First-principles data

Crystal & Symmetry & System & Functional & Remark & Result \\
\hline
WCl$_5$/W(110), clean surface & - & molecularly adsorbed at 0.88 per nm² & rev-vdW-DF2 & the same calculation in r2SCAN+rVV10 missed its lab check; at best metastable, as a reacted form is lower in r2SCAN+rVV10 & adsorption energy, negative when adsorption is favourable -5.37 eV \\
amorphous 1:1:2 indium-gallium-zinc oxide & - & O atom (of a hydroxyl; neighbours Zn at 1.93 Å (which has 4 O), Ga at 1.99 Å (5 O); H at 0.991 Å; 0.99 Å from the defect) at interstitial H (charge -1; as a hydroxyl; nearest metals Zn at 2.3 Å, Zn at 2.3 Å, Ga at 2.5 Å, Ga at 2.8 Å and In at 3.0 Å) & LAK ΔSCF on r²SCAN geometries & a learned potential made the glass; metals trap two of the electrons, and in HSE06 such forms are almost never as stable as charge +1; without the cell's charged background, about 0.2 eV higher per unit of positive charge & E$_B$(O 1s) − ⟨E$_B$(O 1s, defect-free film)⟩ 0.55 eV \\
the reaction Mo(C6H6)* → Mo(cyclo[CCHCHCHCHCH])* + H* on Si-terminated tetragonal MoSi2(112) precovered with 9.7 Si per nm² & - & 1.24 nm² cell & RPBE//rev-vdW-DF2 & the layer has a lower arrangement that the search missed; the barrier may be far too high, as the path may not begin at the reactant's lowest pose; the surface itself rearranges; counts from the reactant's rearranged layer; the top may be too high, as its layer is in a higher form than the reactant's; the barrier may be too low, as DFT didn't follow the whole path; it binds differently on the clean surface & coverage-induced shift of the transition-state energy from its clean-surface value, both relative to the gas phase 0.07 eV \\
gaseous RuMe4 & - & name: tetramethylruthenium & ωB97X-D3(BJ) & - & Hirshfeld charge q(Ru) 0.50 e; Hirshfeld partial charge on each Me ligand -0.13 e \\
gaseous PbMe⁻ & - & triplet, anion of: methyllead & ωB97X-D3(BJ) & - & energy of zero-point vibrations 0.920 eV; lowest normal-mode frequency (harmonic) 398 cm^-1; maximum harmonic vibrational wavenumber 3106 cm^-1 \\
wurtzite GaN co-doped with Ca (8.33% of cation sites) and Zr (8.33% of cation sites) & - & cell and ions relaxed to zero stress, one Ga$_{40}$Ca$_4$Zr$_4$N$_{48}$ SQS cell, single ferroelectric domain & DFT-PBEsol & not checked against measurements & piezoelectric tensor element e33 1.12 C/m2; piezoelectric tensor element e31 -0.46 C/m2; piezoelectric tensor element e15 -0.31 C/m2; e31,f -0.88 C/m2 \\
Nb6Zn7 & R-3m & r2SCAN structure & r²SCAN + Boltzmann transport with a constant relaxation time & this method missed its lab check on Hall coefficients for a constant mean free path & initial slope dρ_H/dB of the ordinary Hall resistivity for B ∥ a at 295 K (negative if electron-like) 5.28 ×10⁻¹⁰ m³/C; initial slope dρ_H/dB of the ordinary Hall resistivity at 295 K for B ∥ c (negative if electron-like) -30.6 ×10⁻¹⁰ m³/C; low-field ordinary Hall constant at 295 K, averaged over field directions (positive if hole-like) -6.67 ×10⁻¹⁰ m³/C \\
a 5-atom Cu cluster on bare CoSi2(111), ending in a Si-Co-Si trilayer & - & lowest form found, unreacted with the surface & r²SCAN+rVV10 & this method missed its lab check; a larger cell may hold a lower, longer shape & E$_b$ = [n E$_{adatom}$/slab − E$_{cluster}$/slab − (n − 1) E$_{slab}$]/n -0.61 eV; detachment energy of one atom to an isolated adatom -1.12 eV; excess energy per atom relative to the bulk metal -0.04 eV; E$_b$/n relative to isolated gas-phase atoms (positive = bound) 4.17 eV \\
SiHMe3 adsorbed on bare amorphous InGaZnO4 & - & molecularly adsorbed at 0.86 per nm² & r²SCAN+rVV10 & one small patch, and a learned potential made the glass; at best metastable, as a reacted form is lower in r2SCAN+rVV10 & Bader net charge on the adsorbed molecule or its fragments 0.13 e; adsorption-induced change in vacuum level, ΔE$_{vac}$ -0.90 eV \\
bare Mo(110) & - & reaction Mo(PhEt)2 → C16H19Mo* + H* (by C-H scission; Mo(PhEt)2 = bis(ethylbenzene)molybdenum) at a full inhibitor layer of trimethoxy(propyl)silane (bound by Si(nPr)(OMe)3 → SiC5H13O2* + CH2O* + ½ H2; 2.0 per nm²), 1.54 nm² cell & optB88-vdW//r²SCAN+rVV10 & not checked against measurements; an unconfirmed saddle & transition-state energy relative to the separated reactants 0.45 eV; energy barrier with respect to the adsorbed state 1.55 eV; ΔE$_{TS}$ = E$_{TS}$(with inhibitor) − E$_{TS}$(without inhibitor), best site on each surface 3.31 eV \\
a-Si$_2$N$_2$O with NH$_2$, OH and NH surface densities of 1.7, 3.4 and 3.4 nm⁻² & - & reaction O-H* + Ru(tmm)(CO)3 → O-Ru(CO)3(tmm·H)* (Ru(tmm)(CO)3 = tricarbonyl(trimethylenemethane)ruthenium) at a full inhibitor layer of (dimethylamino)trimethylsilane (bound by SiMe3(NMe2) + H* → SiC3H9* + C2H7N; 2.5 per nm²), surface cell area 1.18 nm², p = 10 Pa & transition-state theory on HSE06-D3(BJ)//r²SCAN+rVV10 & not checked against measurements; from a constrained structure, not a true saddle; its edge-sharing tetrahedra may be unusually reactive; one patch of a glass that a learned potential made; the final products' energy is unknown; the slab has a lower form; with estimated vibrations & log10 of the net turnover frequency in s⁻¹ at 150 °C, neglecting competing reactions -42.4; log10 of the net turnover frequency in s⁻¹ at 250 °C, neglecting competing reactions -34.5; log10 of the net turnover frequency in s⁻¹ at 350 °C, neglecting competing reactions -29.0 \\
Cd & P6$_3$/mmc & coherent twin boundary on (10-11), laterally displaced from the ideal structure & DFT-r2SCAN & not checked against measurements; the crystal is soft or unstable, so it depends on the cell's height & fault energy per unit area 117 mJ/m² \\
isolated H⁰–Y⁰ atom pair & - & state: lowest found, energy reference: free atoms & scalar-relativistic r²SCAN & not checked against measurements & interaction energy at a separation of 0.25 Å 516.0 eV; interaction energy at a separation of 0.3 Å 355.5 eV; interaction energy at a separation of 0.35 Å 257.8 eV; interaction energy at a separation of 0.4 Å 192.1 eV; interaction energy at a separation of 0.45 Å 145.2 eV; interaction energy at a separation of 0.5 Å 110.7 eV \\
gaseous SiHFCl & - & name: chlorofluorosilyl radical & ωB97X-D3(BJ) & - & harmonic vibrational frequency of mode 1 of 6 (ascending order) 240 cm^-1; harmonic vibrational frequency of mode 2 of 6 (ascending order) 562 cm^-1; harmonic vibrational frequency of mode 3 of 6 (ascending order) 709 cm^-1; harmonic vibrational frequency of mode 4 of 6 (ascending order) 769 cm^-1; harmonic vibrational frequency of mode 5 of 6 (ascending order) 893 cm^-1; harmonic vibrational frequency of mode 6 of 6 (ascending order) 2196 cm^-1 \\
rock-salt YS & Fm-3m & r2SCAN structure & r²SCAN + Boltzmann transport with a constant mean free path & not checked against measurements & orbital contribution to the transverse MR ratio (3-axis avg., B·λ = 100 T·nm) 0.55 %; orbital contribution to the transverse MR ratio (3-axis avg., B·λ = 1000 T·nm) 10 %; ordinary (orbital) longitudinal magnetoresistance averaged over three axes at a field–mean-free-path product of 100 T nm 0.30 %; ordinary (orbital) longitudinal magnetoresistance averaged over three axes at a field–mean-free-path product of 1000 T nm 2.6 % \\
amorphous In-Ga-Zn oxide (In:Ga:Zn = 3:1:2) & - & In atom (with a share of the trapped electrons; neighbours O at 2.23, 2.25, 2.28 and 2.30 Å; nearest metal Zn at 3.10 Å; 1.66 Å from the defect) at an O vacancy holding one H (charge -1; as H on metal; the missing O was bonded to 3 In and 1 Zn; nearest metals In at 1.7 Å, In at 2.1 Å, In at 2.5 Å, In at 2.7 Å and Zn at 3.7 Å) & LAK ΔSCF on r²SCAN geometries & not checked against measurements; a learned potential made the glass; it may ionize in a larger cell; metals trap two of the electrons, and in HSE06 such forms are almost never as stable as charge +1; without the cell's charged background, about 0.2 eV higher per unit of positive charge & E$_B$(In 3d) − ⟨E$_B$(In 3d, defect-free film)⟩ -0.42 eV \\
tungsten on the indium site with added hydrogen near the interface of a-HfO$_2$ on a-In$_3$GaZn$_2$O$_8$ & - & within non-crystalline In$_3$GaZn$_2$O$_8$, 3.0 Å from interface no. 1 & TASK & one site in one model; a metastable level in HSE06; the glass itself may hold the carrier; the same calculation in HSE06 missed its lab check & +2/+1 trap level above the valence band edge of amorphous In$_3$GaZn$_2$O$_8$ 1.51 eV \\
β-Si$_3$N$_4$(0001) with 6.0 OH/nm² and 6.0 NH/nm² & - & reaction MoF6 → MoF5* + F* (opening one of the surface's Si-N bonds), surface cell area 1.50 nm², p = 10 Pa & transition-state theory on rev-vdW-DF2//r²SCAN+rVV10 & this method missed its lab check on sticking probabilities; a lower path may exist; includes a surface proton's move; other bonds change too; the slab has a lower form; with estimated vibrations & base-10 logarithm of the unimolecular rate constant from the adsorbed state in s⁻¹ at 250 °C -12.4 \\
diamond cubic Si & Fd$\bar{3}$m & interstitial O atom, charge 0, C2 symmetry, local vibrational mode: the 2nd highest of 2, mostly of atoms other than the defect's O & DFT-r2SCAN & - & higher of the kinetic energy distribution (KED) fractions for the 2 silicon atoms 1.61 Å from the defect's oxygen 0.48; squared amplitude of the normalised mass-weighted eigenvector on a Si atom 1.61 Å from the defect O, smaller of 2 such values 0.48 \\
hydrogen interstitial (H_i) in a-In-Ga-Zn-O with In:Ga:Zn = 5:1:6 & - & number of atoms: 162, sample index: 6, Fermi level: CBM, reference: ½H$_2$ & DFT-r2SCAN & a learned potential made the glass; not checked against measurements; the trap may ionise in a larger cell; includes a lasting rearrangement of the glass & minimum E$_{form}$ over sites (q = -1, hydroxyl next to 2 trapped electrons) 0.65 eV \\
Ir(Me-amd)(CO)$_2$/O$_2$ process for thermal Ir ALD on Ir(111) & - & doses: 10 Pa for 2 s then 100 Pa for 10 s, with 5 s purges, Me-amd: N,N'-dimethylacetamidinate & a mean-field microkinetic model on optB88-vdW//rev-vdW-DF2 (worse than guessing on published processes) & this model missed its lab check; the model has no sink for the precursor's carbon, so any that stays limits growth; unlimited, CVD-like growth from an endless supply of gas, with solid C favoured; the outcome rests on a by-product's vapour pressure, which is very unsure & net Ir atom uptake per ALD cycle at 400 °C 410 atoms/nm² \\
hydrogen-free a-SiOC containing 9 at.% carbon (Si$_{42}$C$_{10}$O$_{64}$ cell) & - & reaction Si-O + H2 → Si-H + H-O of one molecule with one Si-O bond, at one 1.68 Å bond selected for a low product energy, attacked Si coordinated by 3 O and 1 C, leaving O by 2 Si, Si–O–Si angle 125° & r²SCAN+rVV10 & this method missed its lab check on reaction energies; the glass is a bond-switching model & ΔG$_r$ (T = 25 °C, p$_i$ = 1 bar for every gas) 0.10 eV; ΔG$_r$ (T = 400 °C, p$_i$ = 1 bar for every gas) 0.55 eV; ΔG$_r$ (T = 900 °C, p$_i$ = 1 bar for every gas) 1.14 eV \\
Al(C₂H₅)₃Cl* + RhCl₂* → Al(C₂H₅)₂Cl* + Rh(C₂H₅)Cl₂* step on the (110) surface of RhAl with mixed Al/Rh termination & - & - & harmonic transition-state theory on rev-vdW-DF2 & this method missed its lab check on barriers; the saddle is only one stage's, and another may be higher; DFT didn't follow the whole path & log10 k$_{fwd}$ (s⁻¹ per site, unit coverages) at 200 °C 5.6; log10 k$_{fwd}$ (s⁻¹ per site, unit coverages) at 300 °C 6.9; log10 k$_{fwd}$ (s⁻¹ per site, unit coverages) at 400 °C 7.9; log10 k$_b$ (s⁻¹ per site, unit coverages) at 300 °C 1.2 \\
amorphous SiO$_2$ surface at a coverage of 4.1 OH per nm² & - & surface O atom (bonded to Si, and to Ta of the adsorbate; level with the adsorbate-free surface's top heavy atom; one of 2 alike) beside the adsorbed product of the step O-H* + O-TaCl4* → (O)2TaCl3* + HCl (earlier: TaCl5 binds at O-H and loses Cl as HCl), coverage = 0.69/nm2 & r²SCAN ΔSCF on r²SCAN+rVV10 geometries & its lab check passed, but had no case like this; one small patch, and a learned potential made the glass; the surface is metastable, as it has a lower form; the product may have lower forms & O 1s core-level binding energy (CLBE, from the surface's pre-adsorption vacuum level, aligned to one measured peak) 537.62 eV; XPS chemical shift of O 1s from the substrate component -0.58 eV; ΔBE_initial(O 1s) vs. substrate peak 0.17 eV; core-hole screening contribution to the O 1s BE shift relative to the substrate signal -0.75 eV \\